First-principles data

HSE06 ΔSCF on r2SCAN+rVV10 geometries run on amorphous HfO2 with 6.7 OH per nm², surface O atom (bonded to H and 3 Hf; 3.2 Å below the adsorbate-free surface's top heavy atom) beside reacted HI (split into I (on Hf) and H (on O)), coverage 0.84 per nm² (remark: its lab check passed, but had no case like this; one small patch, and a learned potential made the glass; other products may be lower) finished: O 1s BE (vs. E_vac of the adsorbate-free surface, one-point calibration to experiment) = 536.70 eV, ΔEB(O 1s) relative to the substrate line = 2.35 eV
PBEsol ΔSCF on r2SCAN+rVV10 geometries run on (101)-oriented α-cristobalite SiO₂ with a single-silanol surface concentration of 4.9 × 10¹⁴ cm⁻², O atom (in C8H21HfN2O2; bonded to H and C; accepting 2 H bonds from O, donating an H bond to O) of the adsorbed product of the step O-Hf(NEtMe)3* + glycol → O-Hf(NEtMe)2(OCH2CH2OH)* + HNEtMe (earlier: Hf(NEtMe)4 binds at O-H and loses NEtMe as HNEtMe), coverage 0.61 per nm² (remark: its lab check passed, but had no case like this; the product may have lower forms) finished: O 1s BE (vs. E_vac of the adsorbate-free surface, one-point calibration to experiment) = 539.14 eV, ΔEB(O 1s) relative to the substrate line = 1.20 eV
r2SCAN ΔSCF on r2SCAN+rVV10 geometries run on OH-terminated amorphous Al₂O₃ (7.2 OH nm⁻²), surface O atom (bonded to H and 2 Al; donating an H bond to O; 2.5 Å below the adsorbate-free surface's top heavy atom) beside intact adsorbed thiophene, coverage 0.90 per nm² (remark: its lab check passed, but had no case like this; one small patch, and a learned potential made the glass; the surface is metastable, as it has a lower form; a bond of the surface opens) finished: O 1s BE (vs. E_vac of the adsorbate-free surface, one-point calibration to experiment) = 537.67 eV, ΔEB(O 1s) relative to the substrate line = 1.64 eV, O 1s XPS shift due to initial-state effects, measured from the substrate's own peak = 1.19 eV, final-state (screening) contribution to the O 1s binding energy shift from the substrate line = 0.45 eV